{"compound": "clean W(110)", "system": "surface W atom (bonded to 10 W, and to N of the adsorbate; 0.1 Å above the adsorbate-free surface's top heavy atom) beside intact adsorbed pyridine, at a coverage of 0.88/nm²", "method": "RPBE ΔSCF on r2SCAN+rVV10 geometries", "remark": "its lab check passed, but had no case like this", "tungsten 4f7/2 electron binding energy below the Fermi level after calibration against a single experimental peak [eV]": 31.44, "binding energy offset of the tungsten 4f7/2 photoemission peak from the substrate's own peak [eV]": 0.05}